First-principles data

Task: estimate the HSE06 ΔSCF result for a Hf atom (bonded to 7 O at 2.00 to 2.22 Å; 2.6 Å from the defect's centre; 1.5 Å into the monoclinic HfO2 from the interface) at interstitial H (charge +1; 0.4 Å into the amorphous SiO2 from the interface) in a stack of monoclinic HfO2(001) on amorphous SiO2 (remark: atoms' shifts narrowly missed their lab check; one small model of the interface; the frozen core made Hf's shifts 21% too large in test molecules).
Answer: change in the same atom's Hf 4f binding energy on introducing the defect 0.79 eV

Task: estimate the PBEsol ΔSCF on HSE06 geometries result for a Hf atom (bonded to 1 H at 1.98 Å and 6 O at 2.03 to 2.30 Å; bonded to the added H; 5.7 Å into the amorphous HfO2 from the interface) at interstitial H (charge -1; 4.2 Å into the amorphous HfO2 from the interface) in a stack of amorphous HfO2 film on amorphous Al2O3 (remark: atoms' shifts narrowly missed their lab check; one small model of the interface; includes a wider rearrangement of the stack; the frozen core made Hf's shifts 21% too large in test molecules).
Answer: E_B − ⟨E_B⟩ for Hf 4f (average taken inside the amorphous HfO2 without the defect) -0.52 eV, Hf 4f binding energy shift due to initial-state effects, relative to the line averaged over the interior of the amorphous HfO2 before the defect is introduced -0.49 eV and screening contribution to the Hf 4f binding-energy shift with respect to the average inside the a-HfO2 without the defect -0.03 eV

Task: estimate the HSE06 ΔSCF on r2SCAN geometries result for a Br dopant on an O site (Br_{O}) in monoclinic hafnium(IV) oxide (charge +1, on the O site with 3 Hf at 2.04 to 2.14 Å, atom: Hf with 6 O at 2.03 to 2.23 Å and 1 Br at 2.69 Å, 2.7 Å from the defect) (remark: such values missed their lab check, which had only other elements; the frozen core may make Hf's shifts 10 to 20% too large).
Answer: ΔE_B(Hf 4f) relative to the perfect crystal 0.41 eV

Q: What does PBEsol ΔSCF on r2SCAN geometries give for Y on Zr's site next to a vacancy of O in HfZrO4 [Pc] (polar orthorhombic phase, Hf and Zr in alternate (001) planes, charge +1, on the O site with 2 Zr at 2.04 to 2.16 Å and 1 Hf at 2.13 Å, atom: Hf with 6 O at 2.02 to 2.16 Å, 2.4 Å from the defect) (remark: such values missed their lab check, which had only other elements; the frozen core may make Hf's shifts 10 to 20% too large)?
A: The ΔE_B(Hf 4f) relative to the perfect crystal is 0.22 eV.

Q: What does LAK ΔSCF on r2SCAN geometries give for a Hf atom (bonded to 5 O at 1.90 to 2.31 Å; 2.3 Å from the defect's centre; 3.0 Å into the monoclinic HfO2(010) from the electrode's outer plane) at an O vacancy (2.0 Å into the monoclinic HfO2(010) from the electrode's outer plane) in a stack of MIM structure with a monoclinic HfO2(010) dielectric, TiN(001) electrodes and 3.7 × 10¹⁴ cm⁻² of excess O (remark: atoms' shifts narrowly missed their lab check; one small model of the interface; a lower structure may be missing; a final state screened by an electron from the metal, up to 1 eV under the poorly screened one; the frozen core made Hf's shifts 21% too large in test molecules)?
A: The change in the same atom's Hf 4f binding energy on introducing the defect is -0.11 eV.